{"formula": "alpha-Al2O3", "sg": "R-3c, #167", "case": "N-on-O substitution paired with a Hf-on-Al substitution, most favourable atomic arrangement for each defect charge", "xc": "DD-r²SCAN", "remark": "not checked against measurements", "V_rel (q = -1, EF = VBM) [Å3]": 14.5, "relaxation volume ΔV_rel of the -1 charge state, Fermi energy at the conduction band edge [Å3]": 6.4}